Calculations on splitting of Ni(PF$_3$)$_4$* into Ni(PF$_3$)$_3$* + PF$_3$* on the mixed aluminum/nickel-terminated NiAl(110) surface with optB88-vdW//rev-vdW-DF2 (remark: this method puts whole depositions too far uphill) yield a Δ$_r$E for separately adsorbed species of -1.08 eV.

Calculations on Si$_2$H$_6$(ads) → SiH$_3$SiH$_2$(ads) + H(ads) on Si-terminated NiSi$_2$(111) with optB88-vdW//rev-vdW-DF2 (remark: not checked against measurements) yield a Δ$_r$E for separately adsorbed species of -0.74 eV.

With rev-vdW-DF2//r²SCAN+rVV10, we obtain for the reaction O-H* + Hf(OtBu)4 → O-Hf(OtBu)3* + tBuOH (Hf(OtBu)4 = tetrakis(tert-butoxo)hafnium) on amorphous HfO2 with 6.7 OH per nm² (2.39 nm² cell) (remark: not checked against measurements; includes a surface proton's move; one patch of a glass that a learned potential made) a final-state energy with products adsorbed, relative to reactants at infinite separation of -1.67 eV, a reaction energy including product desorption, relative to the separated reactants of -1.07 eV and a reaction energy for desorption of the gaseous product of 0.60 eV.

Calculations on SiH$_3$(a) → SiH$_2$(a) + H(a) on the Si-terminated (111) face of TiSi$_2$, Strukturbericht C54 with optB88-vdW//rev-vdW-DF2 (remark: not checked against measurements) yield a Δ$_r$E for separately adsorbed species of -0.15 eV.

With r²SCAN+rVV10, we obtain for the reaction Hacac → C5H7O2* + H* (by C-H scission; Hacac = acetylacetone (enol)) on clean molybdenum (110) surface (1.12 nm² supercell) (remark: not checked against measurements) an adsorbed-product state energy with respect to the isolated reactants (with annealing of the surface) of -3.53 eV.

Calculations on the reaction NH$_3$* + Cl* → NH$_2$* + HCl* on the Al/Sc-terminated Al$_3$Sc(111) surface with r²SCAN+rVV10//rev-vdW-DF2 (remark: not checked against measurements) yield a Δ$_r$E for separately adsorbed species of 1.41 eV.

Calculations on the elementary step SiClCH₃* → SiCH₃* + Cl* on the Si-terminated (011) surface of PtSi (axes b < a < c) with rev-vdW-DF2 (remark: not checked against measurements) yield a Δ$_r$E for separately adsorbed species of -0.44 eV.

With r²SCAN+rVV10//rev-vdW-DF2, we obtain for the reaction Rh(CH2CHCHCH)* → Rh* + CH2CHCHCH* on Rh(111) (remark: this method puts whole depositions too far uphill; the slab's lower magnetic state isn't used) a Δ$_r$E for separately adsorbed species of 0.28 eV.